formula & space group & case & method & absolute Raman efficiency of the dominant line in the 120 to 400 cm⁻¹ window at the HSE06 level [10⁻⁹ per cm and steradian] & sum of HSE06 scattering efficiencies of all Raman peaks from 120 to 400 cm⁻¹ excluding longitudinal optical phonons [10⁻⁹ per cm and steradian] & integrated intensity of the strongest Raman peak between 120 and 400 cm⁻¹ relative to the whole spectrum (HSE06) [%] & highest Γ-point phonon frequency without LO–TO splitting (HSE06) [1/cm] \\
\hline
barium squarate & #140 & window: 120 400 & HSE06 & 321.7 & 708.9 & 31 & 1872 \\